Computed values

PBEsol run on Ga4Al3As7 in P1, neutral As-on-Ga antisite (site 2 of 2), 42-atom cell finished: computed maximum gap around the Fermi energy = 0.583 eV, computed HOMO-LUMO gap = 0.583 eV
PBEsol run on monoclinic Cu5Sb in No. 12 finished: atomic volume = 13 Å³/atom